DFT results

- MgSiAsP (I212121), holes: r2SCAN+SOC thermoelectric power at 600 K and a carrier density of 1e+18 cm⁻³ 627 μV K⁻¹, thermoelectric power at 600 K and a carrier density of 1e+19 cm⁻³ 433 μV K⁻¹, thermoelectric power at 600 K and a carrier density of 1e+20 cm⁻³ 265 μV K⁻¹, thermoelectric power at 600 K and a carrier density of 1e+21 cm⁻³ 131 μV K⁻¹
- Y2O2(CN2) (P63/mmc), holes: r2SCAN+SOC thermoelectric power at 600 K and a carrier density of 1e+18 cm⁻³ 799 μV K⁻¹, thermoelectric power at 600 K and a carrier density of 1e+19 cm⁻³ 600 μV K⁻¹, thermoelectric power at 600 K and a carrier density of 1e+20 cm⁻³ 402 μV K⁻¹, thermoelectric power at 600 K and a carrier density of 1e+21 cm⁻³ 206 μV K⁻¹
- hexagonal RbCd(CO$_{3}$)F (P$\bar{6}$m2, hexagonal), holes: HSE06+SOC (remark: The holes are so heavy that they may hop rather than move in bands, which the calculation assumes) thermoelectric power at 600 K and a carrier density of 1e+18 cm⁻³ 858 μV K⁻¹, thermoelectric power at 600 K and a carrier density of 1e+19 cm⁻³ 660 μV K⁻¹, thermoelectric power at 600 K and a carrier density of 1e+20 cm⁻³ 461 μV K⁻¹, thermoelectric power at 600 K and a carrier density of 1e+21 cm⁻³ 266 μV K⁻¹
- beta-Ca$_{3}$N$_{2}$, electrons: r2SCAN+SOC thermoelectric power at 600 K and a carrier density of 1e+18 cm⁻³ -432 μV K⁻¹, thermoelectric power at 600 K and a carrier density of 1e+19 cm⁻³ -240 μV K⁻¹, thermoelectric power at 600 K and a carrier density of 1e+20 cm⁻³ -87 μV K⁻¹
- monoclinic BaPt(SO$_{4}$)$_{2}$ (C2/m, monoclinic), holes: r2SCAN+SOC (remark: The holes are so heavy that they may hop rather than move in bands, which the calculation assumes) thermoelectric power at 600 K and a carrier density of 1e+18 cm⁻³ 780 μV K⁻¹, thermoelectric power at 600 K and a carrier density of 1e+19 cm⁻³ 582 μV K⁻¹, thermoelectric power at 600 K and a carrier density of 1e+20 cm⁻³ 383 μV K⁻¹, thermoelectric power at 600 K and a carrier density of 1e+21 cm⁻³ 180 μV K⁻¹
- AlN (R3m), holes: HSE06+SOC thermoelectric power at 600 K and a carrier density of 1e+18 cm⁻³ 753 μV K⁻¹, thermoelectric power at 600 K and a carrier density of 1e+19 cm⁻³ 556 μV K⁻¹, thermoelectric power at 600 K and a carrier density of 1e+20 cm⁻³ 361 μV K⁻¹, thermoelectric power at 600 K and a carrier density of 1e+21 cm⁻³ 186 μV K⁻¹
- monoclinic K$_{3}$CaHP$_{2}$O$_{8}$ (C2/m, monoclinic), electrons: r2SCAN+SOC thermoelectric power at 600 K and a carrier density of 1e+18 cm⁻³ -499 μV K⁻¹, thermoelectric power at 600 K and a carrier density of 1e+19 cm⁻³ -303 μV K⁻¹, thermoelectric power at 600 K and a carrier density of 1e+20 cm⁻³ -128 μV K⁻¹
- tetragonal CaZnAsF (P4/nmm, tetragonal), electrons: r2SCAN+SOC thermoelectric power at 600 K and a carrier density of 1e+18 cm⁻³ -473 μV K⁻¹, thermoelectric power at 600 K and a carrier density of 1e+19 cm⁻³ -280 μV K⁻¹, thermoelectric power at 600 K and a carrier density of 1e+20 cm⁻³ -126 μV K⁻¹
- trigonal BaNbVO$_{6}$ (P3, trigonal), holes: HSE06+SOC thermoelectric power at 600 K and a carrier density of 1e+18 cm⁻³ 769 μV K⁻¹, thermoelectric power at 600 K and a carrier density of 1e+19 cm⁻³ 571 μV K⁻¹, thermoelectric power at 600 K and a carrier density of 1e+20 cm⁻³ 377 μV K⁻¹, thermoelectric power at 600 K and a carrier density of 1e+21 cm⁻³ 205 μV K⁻¹
- Sr2Ta2O7 (Fd-3m), electrons: HSE06+SOC thermoelectric power at 600 K and a carrier density of 1e+18 cm⁻³ -661 μV K⁻¹, thermoelectric power at 600 K and a carrier density of 1e+19 cm⁻³ -463 μV K⁻¹, thermoelectric power at 600 K and a carrier density of 1e+20 cm⁻³ -272 μV K⁻¹, thermoelectric power at 600 K and a carrier density of 1e+21 cm⁻³ -114 μV K⁻¹
- RbY(SeO3)Cl2 (P-1), electrons: HSE06+SOC (remark: The electrons are so heavy that they may hop rather than move in bands, which the calculation assumes) thermoelectric power at 600 K and a carrier density of 1e+18 cm⁻³ -800 μV K⁻¹, thermoelectric power at 600 K and a carrier density of 1e+19 cm⁻³ -602 μV K⁻¹, thermoelectric power at 600 K and a carrier density of 1e+20 cm⁻³ -403 μV K⁻¹, thermoelectric power at 600 K and a carrier density of 1e+21 cm⁻³ -200 μV K⁻¹
- tetragonal CuAlBr$_{4}$ (P$\bar{4}$2c, tetragonal), holes: r2SCAN+SOC (remark: The holes are so heavy that they may hop rather than move in bands, which the calculation assumes) thermoelectric power at 600 K and a carrier density of 1e+18 cm⁻³ 813 μV K⁻¹, thermoelectric power at 600 K and a carrier density of 1e+19 cm⁻³ 615 μV K⁻¹, thermoelectric power at 600 K and a carrier density of 1e+20 cm⁻³ 418 μV K⁻¹, thermoelectric power at 600 K and a carrier density of 1e+21 cm⁻³ 230 μV K⁻¹